{"formula": "Ti₂SrBaO₆", "sg": "P4/mmm", "case": "-2% biaxial strain in the (110) plane", "xc": "PBE", "cell parameter a [angstrom]": 3.973, "lattice parameter c [angstrom]": 7.813, "density [g/cm³]": 5.614, "average nearest-neighbour interatomic distance [angstrom]": 2.119, "smallest first-neighbour distance of oxygen [angstrom]": 1.916, "distance from oxygen to the furthest atom in its first coordination sphere [angstrom]": 1.990}
{"formula": "Pt2PdNiSi4", "sg": "Pm", "xc": "revPBE", "formation energy [eV per atom]": -0.6}
{"formula": "Ag2Te", "sg": "Cmce", "xc": "LDA", "average DOS within approximately ±0.2 eV of the Fermi level [states/eV per atom]": 0.111}
{"formula": "ordered Cd₀.₂₅Mg₀.₇₅S", "sg": "P3m1", "xc": "PBE0@PBE", "calculated Eg^dir [eV]": 3.874}
{"formula": "B3 AlSb", "case": "+3% biaxial strain in the (001) plane, other dimensions held", "xc": "r²SCAN", "strain energy Es [meV/atom]": 19.51, "average in-plane stress (tensile positive) [GPa]": 3.343}
{"formula": "HfNbTi2Si4", "sg": "Pmmm", "case": "at 6 GPa", "xc": "LDA", "average DOS within approximately ±0.2 eV of the Fermi level [states/eV per atom]": 0.543}
{"formula": "Al2PSb", "sg": "R3m", "case": "+1% biaxial strain in the (0001) plane", "xc": "LDA", "strain energy Es [meV/atom]": 2.218, "average in-plane stress (tensile positive) [GPa]": 1.448}
{"formula": "SnCd₄SiO₈", "sg": "P2/m", "xc": "PBEsol", "calculated Eg^dir [eV]": 0.714}
{"formula": "IrCoNi2Si4", "sg": "Pm", "xc": "SCAN", "calculated energy gap [eV]": 0.0}
{"formula": "NbSiO4", "sg": "Cmmm", "case": "at 6 GPa", "xc": "PBE", "cell volume per atom [Å³/atom]": 10}
{"formula": "ordered WS₁.₇₅Se₀.₂₅", "sg": "P3m1", "xc": "HSE06@PBE", "calculated Eg^dir [eV]": 1.837}
{"formula": "ScB₂As₃", "sg": "P3̄m1", "xc": "PBE+D3(BJ)", "density [g/cm³]": 5.144, "average nearest-neighbour interatomic distance [angstrom]": 2.206, "cell parameter a [angstrom]": 3.357, "lattice parameter c [angstrom]": 19.28, "mean radius of the first coordination shell around the scandium site [angstrom]": 2.635}